We ran AM05 on InNbO4 [P2/c] (+2% biaxial strain in the (001) plane, other dimensions held) and found that its electron effective mass is 1.03 electron masses.